Simulation summary

## C2ClNO (P-1, triclinic), 1.5 GPa
PET-OMAD-S+D3(BJ) (machine-learned potential) results
volume: 15 Å³/atom

## Rb2ZnCl2Br2 (I4/mmm)
r2SCAN results
volume: 30 Å³/atom